First-principles data

Within PET-OMat-S+D3(BJ) (machine-learned potential), ZnCd5SeSTe4 (P3m1) (2 + 2 superlattice) is found to have an E_form of -0.42 eV atom⁻¹.

In experiments on GaAs (zincblende, F-43m), the band gap is 1.4 eV. wurtzite GaAs (P63mc, No. 186) was studied in r2SCAN, where its calculated bandgap energy equals 0.94 eV.

Within MACE-MPA-0 (machine-learned potential), GaPdCoSr (Pmm2, No. 25) (superlattice period 1 + 1) is found to have a bulk modulus of 41 GPa.

ordered Mg0.5Zn0.5S0.5Se0.25Te0.25 (Pm, No. 6) (superlattice period 2 + 2) was studied in AM05, where its cell volume per atom equals 24.6 Å^3/atom.

Pt3Pd3Nb2 (Pmmn, No. 59) (superlattice period 2 + 2) was studied in PBEsol, where its density of states within about 0.4 eV of the Fermi energy equals 0.523 states/eV per atom.

Within PBEsol, ordered Sr0.5Ca0.5AgAs (P-3m1, No. 164) is found to have an E_form of -0.78 eV atom⁻¹.

ordered Hf0.5Zr0.5SeTe (P-3m1, No. 164) (superlattice period 2 + 2) was studied in r2SCAN+D3(BJ), where its cell volume per atom equals 28.1 Å^3/atom.

Within HSE06, Ir4WV (P2/c, No. 13) (superlattice period 2 + 2) is found to have an E_form of -0.36 eV atom⁻¹.

Within r2SCAN, SrNiPdGaSi (Pma2) (2 + 2 superlattice) is found to have a density of states within about 0.4 eV of the Fermi energy of 0.578 states/eV per atom.

ordered ScTe0.5Se0.25S0.25 (R3m, No. 160) (superlattice period 1 + 1) was studied in r2SCAN, where its cell volume per atom equals 22.0 Å^3/atom.

Ni2MnLu2 (Immm, No. 71) was studied in PBEsol, where its E_form equals -0.29 eV atom⁻¹.

Within r2SCAN, Pd3Ni3Co2Fe2 (Pc, No. 7) (superlattice period 2 + 2) is found to have a magnetic moment per atom of 1.29 μB per atom.

Within PET-OMAD-S (machine-learned potential), ordered ZrPtSi0.25Ge0.75 (Pm, No. 6) is found to have an E_form of -1.11 eV atom⁻¹.

Within N12-SX, ordered TiIrSi0.5Ge0.5 (P-6m2, No. 187) is found to have a density of states within about 0.4 eV of the Fermi energy of 0.484 states/eV per atom.

Within LDA, ScLuSe4 (P4mm, No. 99) (superlattice period 1 + 1) (remark: doubtful: it includes the strain energy of another functional's geometry) is found to have an E_form of -1.43 eV atom⁻¹.

Within PET-MAD-S 1.6 (machine-learned potential), BiAg2Ba2Sb (P-3m1, No. 164) (superlattice period 2 + 2) is found to have a cell volume per atom of 32.5 Å^3/atom.

Within LDA, ZrSnS2Se2 (Cm) is found to have a density of states within about 0.4 eV of the Fermi energy of 0.263 states/eV per atom.

Ca2GeSiN4 (I-4) was studied in HSE06, where its calculated bandgap energy equals 5.07 eV.

YTaIr2Sb2 (Pmn21) was studied in r2SCAN, where its cell volume per atom equals 21.5 Å^3/atom.

K2BiSbS2Te2 (Pm) (1 + 1 superlattice) was studied in MACE-MPA-0 (machine-learned potential), where its E_form equals -0.66 eV atom⁻¹.

Within SevenNet-0 (machine-learned potential), La2Pd2Ga4SiGe (Pmn21) (2 + 2 superlattice) is found to have a bulk modulus of 87 GPa.

HfTiO (P2/c) (2 + 2 superlattice) was studied in r2SCAN, where its cell volume per atom equals 13.7 Å^3/atom.

AgPtRh (P2/m, No. 10) (superlattice period 1 + 1) was studied in r2SCAN, where its density of states within about 0.4 eV of the Fermi energy equals 1.177 states/eV per atom, its isotropic shear modulus μ (Hill approximation) equals 70.58 GPa, its modulus of elasticity (Hill average) equals 189.3 GPa, its Hill-averaged Poisson ratio equals 0.341, its polycrystalline longitudinal sound velocity equals 4.465 km s⁻¹ and its transverse elastic wave velocity in the polycrystal equals 2.192 km s⁻¹.

CoGe2 (I4/mcm, No. 140) was studied in PBEsol, where its cell volume per atom equals 13.5 Å^3/atom.